Calculated properties

## the reaction CHNH2* → CNH2* + H* on Co(0001)
r2SCAN+rVV10//rev-vdW-DF2 results
remark: the same calculation in rev-vdW-DF2 missed its lab check; the program warned about an electronic state
energy barrier for the surface reaction from the adsorbed initial state: 0.25 eV

## CF₂O* → CF₂* + O* on Ir(111)
r2SCAN+rVV10//rev-vdW-DF2 results
remark: the same calculation in rev-vdW-DF2 missed its lab check
energy barrier for the surface reaction from the adsorbed initial state: 0.85 eV
apparent activation energy relative to the gas-phase reactant: 0.08 eV

## the reaction CH2OH* → HCHO* + H* on Mo(110)
rev-vdW-DF2 results
remark: this method missed its lab check
energy barrier for the surface reaction from the adsorbed initial state: 0.64 eV

## formation of surface-bound Al(acac) and one I adatom from Al(acac)I adsorbed on the Al/Ni-terminated (110) facet of NiAl, acac: acetylacetonate
RPBE//rev-vdW-DF2 results
remark: the saddle has no imaginary mode on a rigid slab; an earlier saddle may be higher
energy barrier for the surface reaction from the adsorbed initial state: 0.09 eV

## the reaction PhEt* → cyclo[C(CHCH3)CHCHCHCHCH]* + H* on Ru(0001), PhEt: ethylbenzene
r2SCAN+rVV10//rev-vdW-DF2 results
remark: the same calculation in rev-vdW-DF2 missed its lab check
energy barrier for the surface reaction from the adsorbed initial state: 0.13 eV
apparent activation energy relative to the gas-phase reactant: -2.91 eV

## dissociation of adsorbed HCl into Cl* and H* on Rh(111) at a Cl precoverage of 7.0 nm⁻², surface cell area 1.01 nm²
r2SCAN+rVV10//rev-vdW-DF2 results
remark: the same calculation in rev-vdW-DF2 missed its lab check on clean surfaces' barriers; the slab's lower magnetic state isn't used
energy barrier for the surface reaction from the adsorbed initial state: 0.38 eV
activation energy of the reverse reaction from the separately adsorbed products: 0.82 eV

## the reaction CoCp(CO)2* → CoCp(CO)* + CO* on Si-terminated CoSi2(111)
r2SCAN+rVV10//rev-vdW-DF2 results
remark: the same calculation in rev-vdW-DF2 missed its lab check
energy barrier for the surface reaction from the adsorbed initial state: 0.96 eV
apparent activation energy relative to the gas-phase reactant: -0.66 eV

## CH₃CH₂CH₂CH₃* → CH₃CH₂CH₂CH₂* + H* on W(110)
RPBE//rev-vdW-DF2 results
remark: the reactant is unbound in this method, so this means little
energy barrier for the surface reaction from the adsorbed initial state: 0.88 eV

## the reaction NbI2* → NbI* + I* on Si-terminated NbSi2(10-12)
RPBE//rev-vdW-DF2 results
remark: the surface itself rearranges; the top lies below the separated reactants or products
energy barrier for the surface reaction from the adsorbed initial state: -0.06 eV

## dissociation of adsorbed SiBr₃N(CH₃)₂ into SiBr₂N(CH₃)₂* and Br* on Si-terminated t-MoSi₂(112) (tetragonal)
r2SCAN+rVV10//rev-vdW-DF2 results
remark: the same calculation in rev-vdW-DF2 missed its lab check
energy barrier for the surface reaction from the adsorbed initial state: 0.70 eV
apparent activation energy relative to the gas-phase reactant: -0.39 eV

## reaction Ru(chd)(CO)3* → Ru(chd)(CO)2* + CO* on Ru/Si-terminated CsCl-type RuSi(110) precovered with 12.9 Si per nm², 1.7 nm² cell, chd: 1,3-cyclohexadiene
optB88-vdW//rev-vdW-DF2 results
remark: the same calculation in rev-vdW-DF2 missed its lab check on clean surfaces' barriers
energy barrier for the surface reaction from the adsorbed initial state: 1.02 eV
apparent activation energy relative to the gas-phase reactant: 0.13 eV

## CHCCH(ads) → CHC(ads) + CH(ads) on RuAl(100) with Al termination
RPBE//rev-vdW-DF2 results
energy barrier for the surface reaction from the adsorbed initial state: 1.65 eV

## reaction Cu(hfac)(vtms)* → Cu(hfac)* + vtms* on Al-terminated θ-CuAl2(001) precovered with 15.9 Al per nm², 1.83 nm² cell, hfac: hexafluoroacetylacetonate, vtms: vinyltrimethylsilane, SiC5H12
optB88-vdW//rev-vdW-DF2 results
remark: the same calculation in rev-vdW-DF2 missed its lab check on clean surfaces' barriers; the surface itself rearranges; a bond is so stretched that an adsorbate may be little more than its pieces; an adsorbed state may be short-lived; it may split as it lands; only an estimate, as no saddle converged; further bonds break past the saddle
energy barrier for the surface reaction from the adsorbed initial state: 0.34 eV

## the reaction CCHCC* → CHC* + C2* on Al/Co-terminated CoAl(110)
rev-vdW-DF2 results
remark: this method missed its lab check
energy barrier for the surface reaction from the adsorbed initial state: 1.19 eV

## SiCl₂F₂* → SiCl₂F* + F* step on the Si-terminated RhSi(011) slab (MnP prototype, axes b < a < c)
RPBE//rev-vdW-DF2 results
remark: further bonds break past the saddle; the reactant is unbound in this method, so this means little
energy barrier for the surface reaction from the adsorbed initial state: 1.00 eV

## reaction MeCpH* → (MeCp)* + H* on Si-terminated PtSi(011) (axes b < a < c), MeCpH: 1-methylcyclopentadiene
r2SCAN+rVV10//rev-vdW-DF2 results
remark: the same calculation in rev-vdW-DF2 missed its lab check
energy barrier for the surface reaction from the adsorbed initial state: 1.40 eV
apparent activation energy relative to the gas-phase reactant: -1.17 eV

## AlCl* → Al* + Cl* on IrAl(110) (Al/Ir termination)
optB88-vdW//rev-vdW-DF2 results
remark: the same calculation in rev-vdW-DF2 missed its lab check
energy barrier for the surface reaction from the adsorbed initial state: 1.17 eV
apparent activation energy relative to the gas-phase reactant: -2.08 eV

## dissociation of adsorbed CH₂N into adsorbed HCN and an adsorbed H atom on Ni-terminated δ-Ni₂Si(100) (axes b < a < c)
optB88-vdW//rev-vdW-DF2 results
remark: the same calculation in rev-vdW-DF2 missed its lab check
energy barrier for the surface reaction from the adsorbed initial state: 0.84 eV

## reaction Hf(N(CH3)2)2(NH)* → Hf(N(CH3)2)2N* + H* on Hf/N-terminated HfN(100)
RPBE//rev-vdW-DF2 results
remark: the program warned about an electronic state
energy barrier for the surface reaction from the adsorbed initial state: 1.41 eV

## reaction TaCp(NH)(CO)* → TaCp(CO)* + NH* on N-terminated ε-TaN(10-11)
RPBE//rev-vdW-DF2 results
remark: the saddle has no imaginary mode on a rigid slab; the barrier may be too low, as DFT didn't follow the whole path
energy barrier for the surface reaction from the adsorbed initial state: 0.32 eV

## the reaction C6H6* → CHCHCHCHCHCH* on Al-terminated γ-TiAl(110)
rev-vdW-DF2 results
remark: this method missed its lab check
energy barrier for the surface reaction from the adsorbed initial state: 1.31 eV
apparent activation energy relative to the gas-phase reactant: 0.82 eV

## the reaction Mo((CH3)3CNH)(NH2)* → Mo((CH3)3CN)(NH2)* + H* on Mo/N-terminated β-Mo2N(001)
rev-vdW-DF2 results
remark: this method missed its lab check; the program warned about an electronic state; the barrier may be too low, as DFT didn't follow the whole path
energy barrier for the surface reaction from the adsorbed initial state: 0.88 eV

## SiI₃CH₃* dissociation to CH₃* + SiI₃* on Si-terminated WSi₂(112) (tetragonal phase)
RPBE//rev-vdW-DF2 results
remark: only an estimate, as no saddle converged; the reactant is unbound in this method, so this means little
energy barrier for the surface reaction from the adsorbed initial state: 1.46 eV

## CNH₂_ads → NH₂_ads + C_ads on TiSi₂(131) (C54 structure, Si/Ti termination, a < b < c)
rev-vdW-DF2 results
remark: this method missed its lab check; the surface itself rearranges
energy barrier for the surface reaction from the adsorbed initial state: 1.10 eV